Simulation summary

interstitial O near the interface of Al2O3 on Al0.25Ga0.75N(0001), 5.9 Å into the Al0.25Ga0.75N from interface 1, the Ga face, (0001), of Al0.25Ga0.75N against Al2O3, bonded to 1 Al + 3 Ga at charge +2, bonded to 1 Al + 2 Ga at charge -2, Fermi level at the VBM of Al0.25Ga0.75N, against O2 molecules; HSE06 (remark: one site in one model; its depth differs with its charge; not checked against measurements); formation energy (charge -2): 7.40 eV
indium zinc oxide (amorphous, 5 In per 1 Zn), In atom (bonded to 5 O and 1 H; to 5 O without the defect; 1.98 Å from the defect) at interstitial H (charge -1; as H on metal; nearest metals Zn at 1.7 Å, In at 2.0 Å, Zn at 2.5 Å, Zn at 3.2 Å and In at 3.3 Å); LAK on r2SCAN geometries (remark: such values missed their lab check, which had only other elements; a learned potential made the glass; usually not the lowest form at this charge); quadrupole coupling C_Q of ¹¹⁵In: -131 MHz
amorphous phase of In-Ga-Zn-O with 1:1:2 cation stoichiometry, Zn atom (bonded to 4 O and 1 H; to 4 O without the defect; 1.97 Å from the defect) at an O vacancy holding two H (charge 0; as two H on metals; the missing O was bonded to 1 In, 1 Ga and 2 Zn; nearest metals In at 2.1 Å, Zn at 2.1 Å, Zn at 2.1 Å, Ga at 2.5 Å and Zn at 3.4 Å); HSE06 on r2SCAN geometries (remark: such values missed their lab check; a learned potential made the glass); quadrupole coupling C_Q of ⁶⁷Zn: -7.3 MHz
amorphous phase of In-Ga-Zn-O with 2:3:1 cation stoichiometry, Ga atom (bonded to 4 O; 3.49 Å from the defect) at interstitial H (charge -1; as a hydroxyl; nearest metals Ga at 2.3 Å, Zn at 2.5 Å, In at 2.6 Å, Ga at 3.1 Å and In at 3.1 Å); r2SCAN (remark: such values missed their lab check; a learned potential made the glass; metals trap two of the electrons, and in HSE06 such forms are almost never as stable as charge +1; includes a lasting rearrangement of the glass); quadrupole coupling C_Q of ⁷¹Ga: 24.6 MHz; field-gradient asymmetry η: 0.22
pre-reaction complex of the gas-phase protolysis WBr5 + (CH3)3CNH2 → W((CH3)3CNH)Br4 + HBr, calculated as a doublet; ωB97X-D3(BJ); H-Br distance (bond that the reaction forms): 2.75 Å; H-Br Mayer bond order (bond that the reaction forms): 0.00
indium zinc oxide (amorphous, 1 In per 2 Zn), O atom (bonded to 1 In and 3 Zn at 1.94 to 2.16 Å), sample 3, generated by quenching, no defect introduced; r2SCAN with semicore states (remark: such values missed their lab check; a learned potential made the glass); quadrupole coupling C_Q of ¹⁷O: -1.15 MHz
atomic S on the Si-terminated ZrSi2(021) surface, axes c < a < b, 1.6 S atoms/nm², most stable site; RPBE on rescaled rev-vdW-DF2 geometries (remark: the same calculation in rev-vdW-DF2 missed its lab check on pure metals); adsorption energy (S taken from gaseous H2S minus H2, negative if exothermic): -1.65 eV
elementary step HCOOH* → COOH* + H* on N(CH3)2-covered Mo(110) with 4.5 preadsorbed N(CH3)2 per nm², lateral cell area: 1.12 nm²; rev-vdW-DF2 (remark: this method missed its lab check on clean surfaces' barriers; the layer rearranges into a higher form than its reference, and a lower one may exist; any barrier to entering the layer is left out); energy of the transition state relative to the gas-phase reactant: -0.72 eV
indium gallium oxide (amorphous, 3 In per 1 Ga), In atom (bonded to 5 O; to 6 O without the defect; 2.47 Å from the defect) at an O vacancy holding one H (charge +1; as H on metal; the missing O was bonded to 3 In and 1 Ga; nearest metals In at 2.1 Å, Ga at 2.2 Å, In at 2.2 Å, In at 2.5 Å and In at 3.4 Å); LAK on r2SCAN geometries (remark: such values missed their lab check, which had only other elements; a learned potential made the glass); quadrupole coupling C_Q of ¹¹⁵In: -248 MHz
amorphous Si3N4 with surface densities of 4.3 F per nm² and 4.3 NH per nm², W atom (bonded to 6 F, and to N of the surface) of intact adsorbed WF6, coverage 0.86 × 10¹⁴ cm⁻²; r2SCAN ΔSCF on r2SCAN+rVV10 geometries (remark: not checked against measurements; one small patch, and a learned potential made the glass; the surface is metastable, as it has a lower form; at best metastable, as a reacted form is lower; less sure for a transition metal in a compound); initial-state part of the W 4f7/2 shift (relative to W bonded to 6 F in gaseous WF6): -1.38 eV
amorphous Al2O3 on amorphous InGaZnO4, O atom (bonded to 3 Al at 1.82 to 2.13 Å and 1 In at 2.13 Å; bonded to the added In; 4.0 Å into the amorphous Al2O3 from the interface) at In on Al's site (charge 0; 5.1 Å into the amorphous Al2O3 from the interface) in a stack; HSE06 ΔSCF (remark: atoms' shifts narrowly missed their lab check; one small model of the interface); core-level O 1s binding-energy shift (relative to the same atom without the defect): 0.40 eV
uncovered (110) surface of TiO2 in the rutile structure, etch step *OH + *OH → *O + H2O(g) (H2O forming from OH and a neighbouring OH; once the site has reacted with 2 HCl), A = 1.15 nm² per surface cell; r2SCAN+rVV10 (remark: not checked against measurements; other bonds change too; sensitive to the slab's thickness; the initial surface may have a lower form); reaction energy (to the separated products, at the best site found): 1.58 eV